Computed values

| crystal | system | functional | remark | result |
|---|---|---|---|---|
| gas-phase ion-pair formation e⁻ + ZrCl(OEt) → Zr(OEt)⁺ + Cl⁻ + e⁻ | - | r2SCAN-D4//ωB97X-D3(BJ) | not checked against measurements; a ground state's spin is unsure | 0 K thermochemical threshold energy 7.48 eV |
| amorphous Al2O3 with 7.2 F per nm² | reaction Al* + CO(g) → Al(CO)* at a top Al atom (originally bonded to 2 O and 2 F), 1.11 nm² cell | HSE06-D3(BJ)//r2SCAN+rVV10 | not checked against measurements; a state may be metastable; one patch of a glass that a learned potential made; the surface is metastable, as it has a lower form | ΔE of ligand uptake -0.21 eV |